Relaxed structures from a DFT study of these cases:
- a Ga dangling bond (backed by three N) with added NH2 near the interface of SiO2 on the polar faces of Al0.25Ga0.75N
- a Ga dangling bond (backed by three N) near the interface of SiO2 on the polar faces of Al0.25Ga0.75N

They can include metastable forms and reference structures, such as a clean host or a free molecule. Learned potentials proposed many of the starting structures, and made any amorphous part.

A periodic cell (Al20Ga59H7N76O73Si33), relaxed in r2SCAN:
268
Lattice="11.4786 0 0 -0.4415 11.4701 0 0.8757 -0.6175 24.9292" pbc="T T T"
N 2.253 8.828 0.429
N 8.448 7.17 0.49
N 4.572 11.04 0.564
N 9.351 4.145 0.659
N 6.195 4.882 0.726
N 3.249 5.706 0.691
N 0.111 6.435 0.671
N 5.379 7.914 0.661
N 1.82 0.396 0.849
N 7.17 1.888 0.845
N 0.982 3.38 0.823
N 10.703 9.546 0.822
N 7.729 10.303 0.816
N 10.321 1.123 0.911
N 4.078 2.685 0.939
Ga 7.982 5.394 1.237
Ga 1.871 7.016 1.24
Ga 10.244 7.697 1.215
Ga 4.046 9.277 1.196
Ga 6.74 0.068 1.323
Ga 3.689 0.832 1.279
Ga 11.103 4.687 1.308
Ga 7.165 8.5 1.295
Al 0.998 10.048 1.262
Al 0.54 1.644 1.438
Ga 8.956 2.38 1.378
Ga 2.732 3.965 1.402
Al 4.97 6.16 1.355
Al 9.431 10.839 1.404
Ga 5.858 3.156 1.478
N 7.971 5.432 3.22
N 1.914 6.993 3.229
N 10.214 7.701 3.19
N 7.093 8.466 3.24
N 4.045 9.203 3.197
N 1.04 9.962 3.178
N 6.71 0.07 3.271
N 3.665 0.836 3.257
N 0.566 1.63 3.3
N 8.908 2.391 3.32
N 2.747 3.983 3.335
N 11.109 4.675 3.255
N 4.945 6.202 3.256
N 9.378 10.776 3.278
N 5.848 3.192 3.39
Ga 1.888 0.308 3.847
Ga 0.106 6.464 3.848
Ga 10.716 9.484 3.832
Ga 10.256 1.108 3.889
Ga 7.144 1.854 3.939
Ga 4.059 2.637 3.917
Ga 0.971 3.424 3.919
Ga 9.329 4.194 3.894
Al 6.255 4.961 3.901
Al 3.202 5.73 3.888
Ga 8.45 7.204 3.866
Al 5.358 7.968 3.853
Al 2.321 8.737 3.859
Ga 7.592 10.257 3.888
Ga 4.509 10.999 3.888
N 1.863 0.311 5.793
N 10.236 1.093 5.82
N 9.37 4.197 5.839
N 6.251 4.959 5.797
N 3.164 5.73 5.793
N 0.121 6.429 5.824
N 8.445 7.223 5.816
N 5.335 8.001 5.769
N 2.335 8.706 5.788
N 10.693 9.488 5.779
N 7.535 10.287 5.842
N 7.116 1.813 5.874
N 4.045 2.629 5.857
N 0.927 3.429 5.851
N 4.521 10.979 5.851
Ga 3.631 0.816 6.438
Ga 0.533 1.602 6.413
Ga 8.903 2.382 6.419
Ga 2.716 3.935 6.439
Al 11.108 4.677 6.422
Al 1.862 6.951 6.408
Ga 10.226 7.711 6.415
Al 4.065 9.235 6.443
Ga 0.98 9.993 6.41
Ga 9.341 10.762 6.396
Al 6.677 0.064 6.461
Ga 5.831 3.168 6.461
Ga 8.007 5.441 6.493
Ga 4.933 6.221 6.5
Ga 7.099 8.482 6.472
N 0.545 1.554 8.349
N 8.894 2.371 8.335
N 11.099 4.647 8.305
N 1.866 6.912 8.319
N 9.321 10.748 8.328
N 6.647 0.082 8.358
N 3.584 0.861 8.383
N 5.807 3.21 8.407
N 2.743 3.88 8.384
N 7.96 5.418 8.445
N 10.185 7.723 8.357
N 7.047 8.449 8.436
N 4.09 9.213 8.365
N 0.969 10.034 8.377
N 4.969 6.211 8.511
Al 1.857 0.336 8.929
Ga 10.207 1.076 8.914
Al 4.073 2.633 8.911
Ga 11.521 6.44 8.917
Ga 2.303 8.71 8.909
Ga 7.132 1.877 8.995
Ga 0.942 3.363 8.968
Ga 9.336 4.142 9.003
Ga 10.639 9.498 8.973
Ga 7.542 10.261 8.973
Al 6.256 4.927 9.129
Ga 3.192 5.633 9.065
Ga 8.427 7.208 9.082
Al 5.337 7.983 9.142
Ga 4.447 11.034 9.06
N 4.106 2.662 10.734
N 1.812 0.319 10.821
N 10.181 1.084 10.819
N 11.542 6.464 10.831
N 7.204 1.874 10.929
N 0.893 3.266 10.913
N 9.366 4.077 10.925
N 2.251 8.642 10.872
N 7.551 10.274 10.888
N 8.448 7.217 11.024
N 10.639 9.527 10.961
N 6.285 4.928 11.095
N 3.103 5.615 11.142
N 5.257 8.043 11.113
N 4.367 11.031 11.061
Al 1.773 6.892 11.27
Ga 0.966 10.003 11.255
Al 0.432 1.481 11.432
Ga 6.649 0.11 11.527
Al 8.941 2.337 11.537
Ga 11.133 4.65 11.489
Ga 9.292 10.809 11.478
Ga 3.532 0.996 11.558
Ga 5.815 3.075 11.559
Ga 2.675 3.684 11.557
Ga 8.134 5.396 11.701
Ga 10.226 7.713 11.704
Ga 7.126 8.517 11.659
Al 3.869 9.288 11.708
Ga 4.932 6.19 11.812
N 2.697 2.208 12.931
O 11.658 0.941 13.076
O 9.274 2.139 13.238
O 5.43 2.248 13.167
O 11.546 5.143 13.205
H 10.515 7.866 13.202
O 2.967 9.394 13.243
O 6.894 -0.119 13.285
H 1.838 1.937 13.409
O 8.88 5.349 13.371
O 7.527 8.887 13.414
O 5.049 6.154 13.642
H 3.371 2.375 13.669
O 9.063 11.039 13.685
Si 10.278 1.083 13.915
Si 7.493 10.379 14.008
Si 10.267 5.277 14.188
Si 5.558 2.439 14.754
O 6.67 3.607 14.933
Si 3.209 9.292 14.854
Si 4.365 6.357 15.088
O 4.352 10.393 15.092
O 10.394 4.016 15.199
O 3.137 5.261 15.211
O 10.327 6.566 15.211
O 3.68 7.804 15.195
O 4.048 2.827 15.272
O 10.75 1.466 15.419
O 1.397 3.169 15.639
O 7.003 10.444 15.554
O 5.986 1.184 15.67
O 1.93 9.554 15.831
Si 2.89 3.799 15.867
Si 5.537 11.063 15.946
Si 11.282 2.926 15.963
O 8.059 5.576 16.053
Si 7.437 4.076 16.262
O 5.362 6.318 16.394
Si 9.22 6.697 16.373
O 8.812 8.274 16.563
O 11.001 9.764 16.741
O 8.463 2.955 16.804
Si 1.06 9.452 17.198
O 3.127 3.898 17.433
O 6.303 4.16 17.43
Si 9.562 9.433 17.431
O 5.168 10.707 17.468
O 10.932 3.013 17.556
O 8.635 10.739 17.732
Si 5.866 5.671 17.813
O 9.763 6.265 17.84
O 1.137 8.002 17.973
Si 9.4 2.939 18.135
O 1.576 10.592 18.255
O 7.182 6.267 18.602
Si 3.297 4.696 18.808
O 4.617 5.641 18.83
O 9.966 8.925 18.922
Si 5.549 -0.331 19.018
O 9.205 1.584 18.974
O 2.017 5.653 18.999
Si 8.713 5.79 18.988
Si 8.619 0.087 19.085
O 8.937 4.179 19.088
O 4.591 0.975 19.179
Si 1.519 7.153 19.324
O 7.047 0.143 19.358
Si 1.798 -0.302 19.765
O 2.157 1.265 19.929
O 3.481 3.504 19.862
O 4.614 9.82 19.853
O 2.74 7.943 20.021
Si 3.641 1.922 20.109
O 11.313 10.892 20.196
Si 10.089 9.849 20.255
O 9.113 6.491 20.378
O 11.761 6.905 20.368
O 8.783 10.778 20.376
Si 3.401 9.221 20.756
O 2.296 10.401 20.836
Si 10.372 7.144 21.153
O 10.241 8.738 21.397
O 4.318 1.93 21.568
O 5.768 -0.245 22.086
O 3.684 8.736 22.291
Si 5.225 1.157 22.626
O 10.214 6.48 22.664
O 6.17 8.618 23.128
O 5.33 4.18 23.207
O 1.578 7.291 23.188
O 8.759 4.104 23.344
O 11.478 4.223 23.268
O 2.728 4.694 23.309
O 6.421 1.928 23.408
O 10.145 1.898 23.359
O 7.405 6.246 23.377
O 8.163 -0.571 23.549
O 1.513 0.874 23.472
O 4.668 6.598 23.505
O 8.734 8.323 23.522
Si 2.681 8.386 23.539
Ga 5.981 10.347 23.512
Ga 1.157 5.561 23.645
O 10.301 10.35 23.615
O 4.098 0.615 23.744
Ga 6.998 3.719 23.713
Si 8.961 6.743 23.677
O 1.933 9.846 23.656
Si 10.177 3.445 23.77
Si 4.177 5.067 23.815
Si 6.141 7.218 23.81
Ga 11.245 0.592 23.86
Si 2.668 -0.074 24.017
Si 8.826 9.848 23.975
H 8 1.246 24.749
H 1.886 2.75 24.726
H 11.527 9.021 24.729
H 5.056 2.121 24.857

A periodic cell (Al20Ga59H7N76O73Si33, charge +1, net moment 1 μB), relaxed in r2SCAN:
268
Lattice="11.4786 0 0 -0.4415 11.4701 0 0.8757 -0.6175 24.9292" pbc="T T T"
N 2.297 8.824 0.448
N 8.493 7.163 0.488
N 4.624 11.046 0.585
N 9.402 4.143 0.685
N 6.239 4.88 0.748
N 3.293 5.703 0.722
N 0.158 6.433 0.705
N 5.42 7.917 0.684
N 10.752 9.549 0.845
N 7.784 10.309 0.84
N 1.876 0.401 0.871
N 10.373 1.12 0.931
N 7.223 1.89 0.868
N 1.032 3.381 0.852
N 4.13 2.685 0.957
Ga 8.029 5.394 1.248
Ga 10.289 7.699 1.226
Ga 4.093 9.284 1.21
Ga 6.792 0.069 1.343
Ga 3.743 0.834 1.299
Ga 11.152 4.687 1.336
Ga 1.919 7.019 1.263
Ga 7.217 8.501 1.3
Al 1.049 10.052 1.277
Ga 9.011 2.378 1.4
Ga 2.783 3.963 1.427
Al 5.018 6.16 1.373
Al 9.484 10.842 1.431
Al 0.592 1.643 1.457
Ga 5.908 3.156 1.497
N 8.032 5.44 3.241
N 10.272 7.712 3.211
N 4.104 9.215 3.22
N 1.099 9.973 3.2
N 6.773 0.077 3.299
N 3.725 0.844 3.283
N 0.625 1.635 3.324
N 8.971 2.395 3.348
N 11.168 4.681 3.287
N 5.004 6.209 3.279
N 1.971 7.003 3.257
N 7.157 8.474 3.254
N 9.442 10.784 3.307
N 5.907 3.196 3.414
N 2.806 3.988 3.366
Ga 1.949 0.317 3.866
Ga 10.32 1.113 3.919
Ga 4.12 2.642 3.938
Ga 1.028 3.427 3.941
Ga 9.387 4.201 3.915
Al 6.317 4.967 3.913
Al 3.26 5.741 3.903
Ga 0.161 6.475 3.865
Ga 8.512 7.213 3.884
Al 5.423 7.979 3.857
Al 2.381 8.751 3.875
Ga 10.78 9.492 3.853
Ga 7.659 10.263 3.906
Ga 4.572 11.01 3.907
Ga 7.208 1.862 3.958
N 1.936 0.33 5.821
N 6.322 4.967 5.815
N 3.23 5.75 5.816
N 0.182 6.447 5.85
N 8.52 7.239 5.846
N 5.413 8.019 5.777
N 2.402 8.73 5.811
N 10.771 9.505 5.808
N 10.313 1.103 5.861
N 7.189 1.83 5.901
N 4.113 2.64 5.889
N 0.991 3.437 5.883
N 9.435 4.207 5.869
N 7.62 10.3 5.872
N 4.597 10.999 5.883
Ga 8.977 2.39 6.444
Ga 2.782 3.951 6.44
Al 11.174 4.694 6.434
Al 1.922 6.978 6.412
Ga 10.298 7.738 6.448
Al 4.14 9.246 6.442
Ga 1.052 10.021 6.441
Ga 9.427 10.771 6.436
Al 6.764 0.079 6.473
Ga 3.699 0.828 6.464
Ga 0.609 1.609 6.45
Ga 5.9 3.18 6.475
Ga 8.076 5.459 6.507
Ga 5.012 6.242 6.49
Ga 7.173 8.499 6.488
N 11.169 4.668 8.327
N 1.924 6.957 8.328
N 6.76 0.101 8.377
N 3.671 0.873 8.434
N 0.639 1.564 8.408
N 8.973 2.377 8.371
N 5.866 3.222 8.441
N 2.81 3.911 8.397
N 10.271 7.767 8.405
N 4.178 9.221 8.366
N 1.062 10.084 8.417
N 9.435 10.758 8.381
N 8.029 5.441 8.469
N 5.06 6.241 8.502
N 7.13 8.473 8.463
Al 4.127 2.659 8.911
Ga 0.108 6.462 8.927
Ga 2.38 8.76 8.909
Al 1.95 0.356 9.024
Ga 10.295 1.09 8.963
Ga 7.206 1.901 9.016
Ga 1.01 3.384 8.965
Ga 9.401 4.159 9.003
Ga 3.276 5.692 8.998
Ga 7.656 10.273 8.992
Ga 4.566 11.028 9.011
Al 6.319 4.944 9.131
Ga 8.509 7.236 9.101
Ga 10.772 9.531 9.066
Al 5.423 8.002 9.15
N 4.098 2.703 10.771
N 10.284 1.106 10.877
N 0.955 3.303 10.937
N 9.419 4.097 10.921
N 0.144 6.483 10.86
N 2.363 8.679 10.853
N 7.686 10.283 10.914
N 1.976 0.379 10.985
N 7.251 1.91 10.973
N 3.2 5.712 11.03
N 4.537 11.009 11.015
N 6.312 4.926 11.106
N 8.531 7.24 11.05
N 10.821 9.574 11.078
Al 1.866 6.952 11.166
N 5.34 8.068 11.161
Ga 2.758 3.884 11.428
Ga 6.797 0.107 11.518
Ga 3.79 0.961 11.455
Al 0.526 1.522 11.521
Ga 11.163 4.684 11.486
Ga 9.419 10.82 11.54
Al 9.013 2.364 11.56
Ga 5.837 3.078 11.598
Ga 1.173 10.034 11.567
Ga 8.161 5.408 11.666
Ga 10.321 7.743 11.742
Ga 7.219 8.542 11.694
Al 3.941 9.326 11.671
Ga 4.989 6.214 11.819
O 5.065 2.048 13.056
O 2.689 9.749 13.111
O 11.748 1.049 13.187
N 2.191 3.542 13.228
O 6.97 -0.029 13.291
O 9.323 2.164 13.257
O 11.422 5.099 13.255
H 10.555 7.826 13.254
O 8.745 5.254 13.371
O 7.549 8.944 13.455
H 2.055 2.606 13.607
H 1.436 4.164 13.573
O 4.941 5.975 13.641
O 9.117 11.068 13.73
Si 10.316 1.119 13.966
Si 7.521 10.439 14.045
Si 10.114 5.233 14.206
O 3.3 7.708 14.623
Si 5.244 2.31 14.665
Si 3.028 9.294 14.692
O 6.417 3.446 14.791
O 4.417 10.066 14.909
Si 4.14 6.362 14.991
O 3.761 2.759 15.182
O 10.228 4.005 15.242
O 10.143 6.552 15.177
O 2.975 5.247 15.305
O 10.661 1.469 15.507
O 5.631 1.041 15.566
O 6.942 10.504 15.566
O 1.203 3.23 15.803
O 1.915 9.563 15.83
Si 2.737 3.767 15.936
O 7.798 5.608 15.888
Si 5.392 10.938 15.867
Si 11.094 2.948 16.073
Si 7.159 4.102 16.089
O 5.051 6.591 16.348
Si 8.994 6.685 16.298
O 8.685 8.282 16.518
O 10.953 9.687 16.657
O 8.17 3.029 16.751
O 5.961 4.302 17.166
Si 0.996 9.413 17.181
Si 9.506 9.414 17.363
O 4.891 10.6 17.354
O 3.081 3.788 17.476
O 10.635 3.061 17.624
O 8.638 10.762 17.64
Si 5.618 5.797 17.689
O 9.507 6.186 17.751
O 1.094 7.946 17.913
Si 9.072 2.979 18.113
O 1.472 10.55 18.255
O 6.958 6.328 18.479
Si 3.185 4.646 18.828
O 4.439 5.675 18.778
Si 5.382 -0.431 18.916
O 8.879 1.601 18.904
Si 8.457 5.809 18.933
O 9.908 8.924 18.858
Si 8.489 0.044 18.979
O 1.867 5.566 18.983
O 4.512 0.93 19.127
O 8.581 4.192 19.081
O 6.916 -0.069 19.172
Si 1.399 7.087 19.286
Si 1.708 -0.344 19.776
O 4.456 9.752 19.791
O 3.425 3.472 19.894
O 2.116 1.211 19.959
O 2.61 7.848 20.029
Si 3.602 1.877 20.106
Si 9.982 9.853 20.2
O 11.21 10.894 20.185
O 8.921 6.528 20.294
O 11.591 6.887 20.27
O 8.677 10.784 20.283
Si 3.283 9.138 20.735
O 2.169 10.309 20.838
Si 10.211 7.136 21.07
O 10.089 8.73 21.337
O 4.342 1.881 21.534
O 5.804 -0.267 22.079
O 3.656 8.677 22.254
Si 5.261 1.139 22.609
O 10.121 6.453 22.568
O 5.355 4.167 23.235
O 1.569 7.296 23.231
O 6.161 8.619 23.151
O 11.487 4.261 23.283
O 2.757 4.683 23.344
O 6.456 1.918 23.388
O 10.201 1.901 23.382
O 8.786 4.094 23.381
O 7.405 6.238 23.394
O 1.559 0.871 23.497
O 4.683 6.593 23.535
Ga 6.027 10.355 23.519
O 8.211 -0.575 23.566
O 8.743 8.316 23.563
Si 2.703 8.37 23.552
O 10.347 10.337 23.622
O 4.146 0.617 23.748
Ga 7.026 3.704 23.727
Ga 1.196 5.559 23.675
Si 8.963 6.73 23.674
O 1.992 9.846 23.683
Si 10.214 3.447 23.793
Si 4.208 5.059 23.846
Si 6.154 7.219 23.832
Ga 11.29 0.582 23.875
Si 2.72 -0.072 24.037
Si 8.872 9.844 23.995
H 8.058 1.246 24.771
H 1.938 2.753 24.755
H 11.574 9.027 24.752
H 5.1 2.116 24.872

A periodic cell (Al20Ga59H7N76O73Si33, charge +1, net moment 1 μB), relaxed in r2SCAN:
268
Lattice="11.4786 0 0 -0.4415 11.4701 0 0.8757 -0.6175 24.9292" pbc="T T T"
N 2.301 8.836 0.45
N 8.494 7.179 0.493
N 4.63 11.059 0.584
N 9.405 4.155 0.682
N 6.245 4.895 0.746
N 3.304 5.715 0.716
N 0.163 6.442 0.703
N 5.425 7.934 0.681
N 1.039 3.391 0.85
N 10.753 9.558 0.848
N 7.786 10.327 0.841
N 1.881 0.409 0.88
N 10.378 1.13 0.929
N 7.226 1.902 0.866
N 4.138 2.693 0.951
Ga 10.294 7.708 1.232
Ga 4.099 9.298 1.217
Ga 3.752 0.842 1.305
Ga 11.158 4.695 1.334
Ga 8.036 5.407 1.254
Ga 1.925 7.027 1.264
Ga 7.221 8.518 1.307
Al 1.052 10.058 1.284
Ga 6.796 0.082 1.353
Ga 9.016 2.389 1.4
Ga 2.793 3.972 1.424
Al 5.026 6.177 1.377
Al 9.488 10.851 1.435
Al 0.597 1.654 1.461
Ga 5.915 3.169 1.5
N 8.038 5.448 3.243
N 10.28 7.717 3.213
N 4.119 9.221 3.226
N 1.111 9.973 3.201
N 6.784 0.083 3.305
N 3.742 0.848 3.281
N 0.635 1.64 3.324
N 8.978 2.4 3.346
N 11.176 4.687 3.282
N 5.018 6.216 3.28
N 1.984 7.006 3.252
N 7.167 8.483 3.259
N 9.451 10.79 3.309
N 5.919 3.203 3.414
N 2.821 3.992 3.359
Ga 1.965 0.319 3.862
Ga 10.329 1.119 3.919
Ga 4.133 2.644 3.944
Ga 1.042 3.435 3.936
Ga 9.394 4.205 3.912
Al 6.326 4.972 3.926
Al 3.275 5.744 3.904
Ga 0.174 6.481 3.862
Ga 8.52 7.22 3.891
Al 5.436 7.983 3.872
Al 2.395 8.752 3.88
Ga 10.79 9.498 3.859
Ga 7.671 10.269 3.919
Ga 4.585 11.014 3.922
Ga 7.216 1.866 3.968
N 1.963 0.326 5.806
N 6.331 4.964 5.83
N 3.25 5.748 5.81
N 0.2 6.452 5.838
N 5.435 8.015 5.793
N 2.424 8.723 5.812
N 10.786 9.51 5.811
N 10.325 1.108 5.855
N 7.199 1.826 5.909
N 4.13 2.634 5.889
N 1.008 3.445 5.87
N 9.44 4.21 5.86
N 8.528 7.241 5.852
N 7.639 10.302 5.882
N 4.618 10.997 5.896
Ga 0.637 1.608 6.426
Ga 8.987 2.393 6.445
Ga 2.803 3.95 6.442
Al 11.181 4.699 6.419
Al 1.944 6.967 6.416
Ga 10.312 7.736 6.441
Ga 1.078 10.02 6.436
Al 6.785 0.074 6.498
Ga 3.716 0.825 6.482
Ga 5.911 3.174 6.497
Ga 8.086 5.459 6.517
Ga 5.019 6.238 6.515
Ga 7.191 8.507 6.513
Al 4.161 9.243 6.455
Ga 9.444 10.779 6.451
N 11.161 4.68 8.296
N 1.951 6.926 8.33
N 6.797 0.085 8.406
N 0.686 1.56 8.352
N 8.983 2.382 8.367
N 2.836 3.898 8.383
N 10.283 7.761 8.391
N 4.208 9.21 8.372
N 1.099 10.073 8.399
N 9.47 10.78 8.396
N 3.697 0.859 8.451
N 5.884 3.206 8.463
N 8.037 5.444 8.48
N 5.065 6.23 8.532
N 7.159 8.491 8.497
Ga 10.364 1.134 8.948
Al 4.135 2.65 8.943
Ga 1.015 3.386 8.931
Ga 0.129 6.455 8.914
Ga 2.406 8.734 8.903
Al 1.961 0.351 9.039
Ga 7.231 1.887 9.049
Ga 9.415 4.157 9.012
Ga 10.814 9.52 9.033
Ga 4.596 11.014 9.036
Ga 3.284 5.645 9.058
Ga 8.53 7.237 9.112
Ga 7.711 10.289 9.065
Al 6.329 4.933 9.151
Al 5.447 7.993 9.176
N 10.397 1.23 10.829
N 4.098 2.678 10.801
N 0.917 3.347 10.813
N 0.147 6.497 10.846
N 2.402 8.625 10.826
N 9.414 4.093 10.937
N 1.994 0.343 10.99
N 7.279 1.888 11.005
N 10.885 9.542 11.005
N 7.82 10.324 11.011
N 4.582 10.976 11.042
N 6.322 4.909 11.119
N 3.187 5.618 11.13
N 8.543 7.247 11.066
Al 1.883 6.908 11.189
N 5.378 8.052 11.171
Ga 3.802 0.919 11.435
Ga 11.184 4.684 11.445
Ga 9.649 10.922 11.498
Ga 6.847 0.093 11.613
Al 9.051 2.336 11.588
Ga 5.841 3.057 11.614
Ga 2.65 3.727 11.557
Ga 1.209 9.996 11.571
Al 0.654 1.562 11.728
Ga 8.151 5.406 11.675
Ga 10.344 7.755 11.707
Al 3.961 9.282 11.653
Ga 4.991 6.189 11.843
Ga 7.257 8.563 11.763
O 11.301 0.285 12.985
N 1.847 2.571 13.003
O 5.135 2.042 13.085
O 2.571 9.654 13.07
O 11.45 5.058 13.219
H 10.538 7.88 13.233
O 9.308 1.946 13.269
O 6.896 -0.121 13.382
O 8.763 5.236 13.366
H 1.261 3.229 13.523
O 7.443 8.886 13.55
H 2.417 2.138 13.726
O 5.031 6.039 13.67
Si 10.169 0.842 14.079
Si 10.157 5.21 14.174
Si 7.345 10.338 14.262
O 8.846 10.993 14.453
Si 5.279 2.377 14.677
O 3.548 7.885 14.694
Si 2.93 9.368 14.679
O 6.457 3.508 14.765
O 4.044 10.499 14.863
Si 4.242 6.451 15.016
O 3.794 2.894 15.114
O 10.184 6.529 15.148
O 10.218 3.963 15.193
O 3.013 5.387 15.265
O 10.943 1.469 15.354
O 5.672 1.174 15.676
O 1.245 3.385 15.743
O 6.551 10.297 15.684
O 1.788 9.473 15.802
Si 2.779 3.902 15.876
O 7.838 5.602 15.883
Si 5.136 11.046 15.919
Si 11.173 2.955 15.987
Si 7.2 4.103 16.081
Si 9.026 6.68 16.266
O 5.125 6.585 16.398
O 8.664 8.266 16.445
O 8.211 3.003 16.697
O 10.899 9.701 16.659
O 6.022 4.28 17.186
Si 0.93 9.413 17.186
Si 9.44 9.412 17.309
O 3.128 3.87 17.422
O 4.553 10.675 17.371
O 10.684 2.981 17.538
O 8.563 10.756 17.554
Si 5.668 5.768 17.726
O 9.553 6.216 17.727
Si 9.125 2.941 18.045
O 1.041 7.969 17.951
O 1.42 10.57 18.237
O 7.011 6.294 18.506
O 8.876 1.576 18.848
Si 3.187 4.669 18.809
O 4.485 5.646 18.818
O 9.799 8.909 18.814
Si 5.271 -0.379 18.91
Si 8.416 0.036 18.889
Si 8.524 5.784 18.909
O 6.832 -0.049 19.002
O 8.677 4.168 19.016
O 1.874 5.597 18.954
O 4.466 1 19.192
Si 1.401 7.105 19.297
Si 1.623 -0.354 19.765
O 4.411 9.824 19.844
O 3.32 3.483 19.881
O 2.043 1.195 19.993
O 2.641 7.843 20.02
Si 3.509 1.903 20.145
Si 9.882 9.843 20.147
O 11.111 10.889 20.129
O 8.561 10.76 20.208
O 8.975 6.463 20.294
O 11.621 6.917 20.316
Si 3.237 9.157 20.742
O 2.059 10.267 20.827
Si 10.217 7.142 21.077
O 10.015 8.736 21.299
O 4.239 1.913 21.585
O 5.838 -0.202 22.064
O 3.636 8.722 22.264
Si 5.22 1.173 22.606
O 10.133 6.486 22.589
O 6.147 8.645 23.146
O 5.368 4.204 23.214
O 1.575 7.301 23.23
O 11.492 4.27 23.277
O 2.764 4.693 23.343
O 10.205 1.911 23.382
O 6.413 1.966 23.379
O 8.794 4.106 23.369
O 7.408 6.257 23.395
O 1.567 0.884 23.504
O 4.686 6.612 23.529
Ga 6.022 10.382 23.517
O 8.208 -0.553 23.562
O 8.726 8.337 23.568
Si 2.694 8.384 23.562
O 10.345 10.35 23.614
Ga 7.036 3.753 23.729
Ga 1.199 5.566 23.675
Si 8.965 6.754 23.683
O 1.961 9.849 23.702
O 4.155 0.578 23.751
Si 10.219 3.458 23.791
Si 4.211 5.079 23.844
Si 6.156 7.244 23.83
Ga 11.295 0.592 23.876
Si 8.87 9.865 23.997
Si 2.712 -0.073 24.051
H 8.07 1.253 24.77
H 1.944 2.759 24.753
H 11.577 9.035 24.756
H 5.117 2.123 24.868
